Simulation summary

| Compound | Symmetry | Method | Net magnetic moment [μB/atom] |
|---|---|---|---|
| Ge10Si7 | R-3m | DFT-HSE06 | 0.00 |